PET-OMat-S (machine-learned potential) predicts that Zr4HfVN6 in C2/m has a shear modulus (Hill average) of 83.23 GPa, a Young's modulus (Hill average) of 209.6 GPa, a Poisson's ratio (Hill average) of 0.259, a longitudinal speed of sound in a polycrystal of 5.970 km/s, a transverse speed of sound in a polycrystal of 3.405 km/s and an elastic Debye temperature of 478.2 K.
EAM (force field) gives Ti6MoCo5 in Immm a volume of 14.7 Å³/atom.